Calculated properties

We ran r²SCAN+D3 on BaAl2Si4 [Cmc21] and found that its magnetic moment is 0.0 μB per atom.

When BaTiWO6 [P321] is calculated with DFT-r2SCAN, the magnetic moment is 0.0 μB per atom.

We ran r²SCAN+rVV10 on ReF6 [R-3m] and found that its magnetic moment is 0.0 μB per atom.

We ran DFT-r2SCAN on antifluorite rubidium(I) oxide and found that its magnetic moment is 0.0 μB per atom.

When CaMg3Se4 [P3m1] is calculated with DFT-r2SCAN, the magnetic moment is 0.0 μB per atom.

When BaRu2O7 [C2] is calculated with r²SCAN+rVV10, the magnetic moment is 0.0 μB per atom.

When Pd5Ag3Sn2 [I4/m] is calculated with DFT-r2SCAN, the magnetic moment is 0.0 μB per atom.

We ran DFT-r2SCAN on Li2RuRh3Ga2 [Pn-3m] and found that its magnetic moment is 0.2 μB per atom.

We ran r²SCAN+U on Fe3V2O10 [P-1] and found that its magnetic moment is 0.0 μB per atom.

When Rb2Be2O3 [P21/c] is calculated with DFT-r2SCAN, the magnetic moment is 0.0 μB per atom.

When Re3Se4Cl [P-1] is calculated with r²SCAN+rVV10, the magnetic moment is 0.0 μB per atom.

We ran DFT-r2SCAN on FePd3 [Pmmn] and found that its magnetic moment is 1.1 μB per atom. In the lab, FePd3 (Cu3Au type, Pm-3m) shows a saturation moment per atom of 1.09 μB (0 K, ordered state).

We ran r²SCAN+rVV10 on Na2CuTe2 [Cmce] and found that its magnetic moment is 0.0 μB per atom.

When NbReO2(PO4)2 [P-1] is calculated with DFT-r2SCAN, the magnetic moment is 0.0 μB per atom.

We ran DFT-r2SCAN on VNi4As2 [P42/mnm] and found that its magnetic moment is 0.0 μB per atom.

When tetrasodium silicate [P-421c] is calculated with DFT-PBE, the magnetic moment is 0.0 μB per atom.

We ran DFT-r2SCAN on Cs4BSe2I3 [P2/m] and found that its magnetic moment is 0.0 μB per atom.

When K3Ta2W2O12 [P4/mmm] is calculated with DFT-r2SCAN, the magnetic moment is 0.0 μB per atom.

When PtSeI [P21/m] is calculated with r²SCAN+D4, the magnetic moment is 0.0 μB per atom.

When RaSrLaI7 [C2/m] is calculated with r²SCAN+rVV10, the magnetic moment is 0.0 μB per atom.

We ran DFT-r2SCAN on Hf4CuIn2 [Cmmm] and found that its magnetic moment is 0.0 μB per atom.

We ran DFT-r2SCAN on DyNiGe3 [Cmmm] (remark: 4f moments left out) and found that its magnetic moment is 0.0 μB per atom.

When Si2B2O7 [P6mm] is calculated with DFT-r2SCAN, the magnetic moment is 0.0 μB per atom.

We ran PBE0 on LiLuO2 [Pmmn] and found that its magnetic moment is 0.0 μB per atom.

When ScPtCu [Cmcm] is calculated with DFT-PBEsol, the magnetic moment is 0.0 μB per atom.

We ran DFT-PBE on PrCu2O4 [C2/c] (remark: 4f moments left out) and found that its magnetic moment is 0.0 μB per atom.

When Gd3Ag2Al7 [R-3m] is calculated with DFT-r2SCAN, the magnetic moment is 1.8 μB per atom.

When VGeSi [P3212] is calculated with DFT-r2SCAN, the magnetic moment is 0.1 μB per atom.

When RuC3O3I2 [C2/m] is calculated with r²SCAN+rVV10, the magnetic moment is 0.0 μB per atom.

When Ac2NiMnO6 [R-3] is calculated with PBE+U, the magnetic moment is 0.5 μB per atom.

We ran DFT-PBE on ReMn2 [P63/mmc] and found that its magnetic moment is 0.0 μB per atom.

When MnFeGaSe4 [I-4] is calculated with r²SCAN+rVV10, the magnetic moment is 0.0 μB per atom.